Computed values

Calculations on cubic (zinc blende) Al₀.₇₅Sc₀.₂₅N with 8.33% cation substitution by Be and 8.33% anion substitution by O (fully relaxed Al₃₂Sc₁₂Be₄N₄₄O₄ supercell, one special quasi-random structure) with r²SCAN+rVV10 yield an effective coordination number of Al of 4.0, a mean bond length of Al of 1.900 Å, an effective coordination number of Sc of 4.0, a mean bond length of Sc of 2.054 Å, an effective coordination number of Be of 3.1 and a mean bond length of Be of 1.731 Å.
Calculations on t-phase HfO₂ (space group P42/nmc) with 9.38 cation% Al and 9.38 cation% V (fully relaxed Hf₂₆Al₃V₃O₆₄ supercell, one special quasi-random structure) with r²SCAN+rVV10 (remark: the tetragonal cell is distorted, and is tetragonal only on average) yield an effective coordination number of Al of 4.0, a mean bond length of Al of 1.811 Å, an effective coordination number of Hf of 6.3, a mean bond length of Hf of 2.113 Å, an effective coordination number of V of 4.6 and a mean bond length of V of 1.796 Å.
Calculations on layered hexagonal AlN co-doped with 16.7 cat% Ca and 16.7 cat% Ti, held flat (film constrained in plane to the (0001) net of the wurtzite phase, equibiaxial strain -3%, alloy modeled by one Al₃₂Ca₈Ti₈N₄₈ SQS) with r²SCAN+rVV10 yield an effective coordination number of Al of 3.4, a mean bond length of Al of 1.825 Å, an effective coordination number of Ca of 4.1, a mean bond length of Ca of 2.246 Å, an effective coordination number of Ti of 3.8 and a mean bond length of Ti of 1.903 Å.
Calculations on cubic (zinc blende) Al₀.₇₅Sc₀.₂₅N with 4.17% cation substitution by Hf and 4.17% anion substitution by C (fully relaxed Al₃₄Sc₁₂Hf₂C₂N₄₆ supercell, one special quasi-random structure) with r²SCAN+rVV10 yield an effective coordination number of Al of 4.0, a mean bond length of Al of 1.916 Å, an effective coordination number of Sc of 4.0, a mean bond length of Sc of 2.071 Å, an effective coordination number of Hf of 4.0 and a mean bond length of Hf of 2.053 Å.
Calculations on monoclinic (P21/c) Hf₀.₅Zr₀.₅O₂ where Al occupies 3.12% of the cation sites and H occupies 1.56% of the anion sites (fully relaxed Zr₁₆Hf₁₅AlO₆₃H supercell, one special quasi-random structure) with r²SCAN+rVV10 yield an effective coordination number of Al of 4.8, a mean bond length of Al of 1.902 Å, an effective coordination number of Hf of 6.7, a mean bond length of Hf of 2.124 Å, an effective coordination number of Zr of 6.7 and a mean bond length of Zr of 2.136 Å.